Simulation summary

At the perturbation theory (r2SCAN+U) level, orthorhombic Tl₂TiO₃ (Pnma) shows an ε∞ used in AMSET of 5.1.
According to r2SCAN, monoclinic ordered Hf₀.₅Zr₀.₅O₂ (P2₁) has a formation energy of -3.75 eV/atom.